At the r2SCAN meta-GGA level, interstitial sulfur atom at a 90° Shockley partial dislocation in elemental silicon (space group Fd3̄m, #227) (Burgers vector 1/6⟨112⟩, line along ⟨110⟩, glide plane (111), core structure: glide set, with the double-period reconstruction, one defect per 15.4 Å of line) (remark: this method missed its lab check) shows a binding energy to the dislocation in charge state 0 (positive = attractive) of 1.89 eV.

According to r2SCAN meta-GGA, Fe_Ga substitutional defect at a 30° Shockley partial with As core in gallium monoarsenide (space group F4̄3m, #216) (Burgers vector 1/6⟨112⟩, line along ⟨110⟩, glide plane (111), core structure: glide set, with its core atoms paired along the line, one defect per 16.0 Å of line) (remark: this method missed its lab check in Si) has a binding energy to the dislocation in charge state 0 (positive = attractive) of 0.25 eV.

According to HSE06 on r2SCAN geometries, the Si vacancy at the Si-core Lomer dislocation in carborundum (space group F4̄3m, #216) (Burgers vector 1/2⟨110⟩, line along ⟨110⟩, glide plane (001), core structure: 5/7 ring, one defect per 12.3 Å of line) (remark: the same calculation in r2SCAN missed its lab check in Si; the crystal between the cell's cores is strongly sheared; a neighbour fills the vacancy at the core or in the bulk) has a binding energy to the dislocation (positive = attractive) at a Fermi level 0.34 eV above the VBM of 2.89 eV and a binding energy to the dislocation (positive = attractive) at a Fermi level 2.18 eV above the VBM of 3.57 eV.